crystal & case & functional & remark & initial-state Zn 1s binding-energy shift (relative to its element's mean in the defect-free film) [eV] & initial-state Zn 1s binding-energy shift (relative to the same atom without the defect) [eV] \\
\hline
amorphous InGaZnO4 (cooled at 270 K/ps) & Zn atom (bonded to 4 O; 2.51 Å from the defect) at interstitial H (charge -1; as a hydroxyl; nearest metals Zn at 2.4 Å, Zn at 2.5 Å, Ga at 2.5 Å, Zn at 2.9 Å and Zn at 3.1 Å) & r2SCAN & not checked against measurements; a learned potential made the glass; metals trap two of the electrons, and in HSE06 such forms are almost never as stable as charge +1; without the cell's charged background, about 0.2 eV higher per unit of positive charge; with the core hole its sign may differ & -0.07 & 0.20 \\
amorphous oxide with a metal composition of In:Ga:Zn = 2:2:1 & Zn atom (bonded to 4 O; 2.22 Å from the defect) at interstitial H (charge -1; as a hydroxyl; nearest metals Zn at 2.2 Å, In at 2.5 Å, In at 2.6 Å, Ga at 2.7 Å and Zn at 2.7 Å) & r2SCAN & not checked against measurements; a learned potential made the glass; metals trap two of the electrons, and in HSE06 such forms are almost never as stable as charge +1; includes a lasting rearrangement of the glass; without the cell's charged background, about 0.2 eV higher per unit of positive charge; with the core hole its sign may differ & 0.13 & 0.53 \\
amorphous oxide with a metal composition of In:Ga:Zn = 1:3:2 & Zn atom (bonded to 5 O; to 4 O without the defect; 2.65 Å from the defect) at interstitial H (charge -1; as a hydroxyl; nearest metals Ga at 2.4 Å, Ga at 2.5 Å, Zn at 2.6 Å, Zn at 2.7 Å and In at 2.8 Å) & r2SCAN & not checked against measurements; a learned potential made the glass; metals trap two of the electrons, and in HSE06 such forms are almost never as stable as charge +1; without the cell's charged background, about 0.2 eV higher per unit of positive charge; with the core hole its sign may differ & -0.90 & -0.15 \\
amorphous Ga-Zn oxide (Ga:Zn = 1:1) & Zn atom (bonded to 4 O; 3.24 Å from the defect) at an O vacancy holding one H (charge -1; as H on metal; the missing O was bonded to 1 Ga and 3 Zn; nearest metals Ga at 1.5 Å, Zn at 1.7 Å, Zn at 1.8 Å, Zn at 2.0 Å and Ga at 3.3 Å) & r2SCAN & not checked against measurements; a learned potential made the glass; metals trap two of the electrons, and in HSE06 such forms are almost never as stable as charge +1; without the cell's charged background, about 0.2 eV higher per unit of positive charge; with the core hole its sign may differ & 0.22 & 0.03 \\
amorphous oxide with a metal composition of In:Ga:Zn = 3:1:2 & Zn atom (bonded to 4 O; to 5 O without the defect; 3.76 Å from the defect) at an O vacancy (charge 0; the missing O was bonded to 2 In, 1 Ga and 1 Zn; nearest metals Ga at 1.5 Å, In at 1.9 Å, Zn at 2.0 Å, In at 2.6 Å and Ga at 3.0 Å) & r2SCAN & not checked against measurements; a learned potential made the glass; with the core hole its sign may differ & 0.04 & -0.08 \\
a-Ga-Zn-O (cation ratio Ga:Zn = 1:5) & Zn atom (bonded to 3 O; to 4 O without the defect; 2.79 Å from the defect) at an O vacancy holding two H (charge 0; as two H on metals; the missing O was bonded to 4 Zn; nearest metals Zn at 1.7 Å, Zn at 1.8 Å, Zn at 2.8 Å, Zn at 2.9 Å and Zn at 3.7 Å) & r2SCAN & not checked against measurements; a learned potential made the glass; with the core hole its sign may differ & 0.86 & 0.63 \\
a-In-Zn-O (cation ratio In:Zn = 1:3) & Zn atom (with a share of the trapped electrons; neighbours O at 1.85, 1.89 and 2.04 Å; nearest metal Zn at 2.61 Å; 1.92 Å from the defect) at an O vacancy (charge 0; the missing O was bonded to 1 In and 3 Zn; nearest metals Zn at 1.7 Å, In at 1.9 Å, Zn at 1.9 Å, Zn at 2.2 Å and Zn at 3.0 Å) & r2SCAN & not checked against measurements; a learned potential made the glass; it may ionize in a larger cell; with the core hole its sign may differ & 0.44 & 0.81 \\
amorphous oxide with a metal composition of In:Ga:Zn = 1:1:4 & Zn atom (bonded to 4 O; 3.63 Å from the defect) at an O vacancy (charge +2; the missing O was bonded to 1 In and 3 Zn; nearest metals Zn at 1.9 Å, Zn at 2.1 Å, In at 2.2 Å, Zn at 2.5 Å and Zn at 3.6 Å) & r2SCAN & not checked against measurements; a learned potential made the glass; without the cell's charged background, about 0.2 eV higher per unit of positive charge; with the core hole its sign may differ & 0.44 & 0.00 \\
a-In-Zn-O (cation ratio In:Zn = 1:5) & Zn atom (bonded to 4 O; to 5 O without the defect; 3.83 Å from the defect) at an O vacancy holding one H (charge +1; as H on metal; the missing O was bonded to 1 In and 4 Zn; nearest metals Zn at 1.8 Å, Zn at 2.2 Å, In at 2.2 Å, Zn at 2.6 Å and Zn at 2.7 Å) & r2SCAN & not checked against measurements; a learned potential made the glass; without the cell's charged background, about 0.2 eV higher per unit of positive charge; with the core hole its sign may differ & 0.00 & 0.21 \\
amorphous Ga-Zn oxide (Ga:Zn = 2:1) & Zn atom (bonded to 4 O; 3.06 Å from the defect) (the higher in shift of 2 such) at an O vacancy holding one H (charge -1; as H on metal; the missing O was bonded to 2 Ga and 1 Zn; nearest metals Ga at 1.4 Å, Zn at 1.5 Å, Ga at 2.1 Å, Zn at 3.1 Å and Ga at 3.3 Å) & r2SCAN & not checked against measurements; a learned potential made the glass; metals trap two of the electrons, and in HSE06 such forms are almost never as stable as charge +1; without the cell's charged background, about 0.2 eV higher per unit of positive charge; with the core hole its sign may differ & 0.11 & -0.12 \\
amorphous In-Ga-Zn oxide (In:Ga:Zn = 4:2:3) & Zn atom (bonded to 4 O; 2.84 Å from the defect) at interstitial H (charge -1; as a hydroxyl; nearest metals In at 2.3 Å, Zn at 2.5 Å, In at 2.6 Å, Zn at 2.8 Å and In at 2.9 Å) & r2SCAN & not checked against measurements; a learned potential made the glass; metals trap two of the electrons, and in HSE06 such forms are almost never as stable as charge +1; includes a lasting rearrangement of the glass; without the cell's charged background, about 0.2 eV higher per unit of positive charge; with the core hole its sign may differ & 0.46 & 0.33 \\
amorphous oxide with a metal composition of In:Ga:Zn = 1:1:2 & Zn atom (neighbours O at 1.90, 1.96, 1.99 and 2.13 Å; nearest metal Ga at 2.72 Å; 2.5 Å from the defect) at interstitial H (charge +1; as a hydroxyl; nearest metals In at 2.5 Å, Zn at 2.5 Å, In at 2.7 Å, In at 2.7 Å and Zn at 2.7 Å) & r2SCAN & not checked against measurements; a learned potential made the glass; without the cell's charged background, about 0.2 eV higher per unit of positive charge; with the core hole its sign may differ & 0.39 & 0.43 \\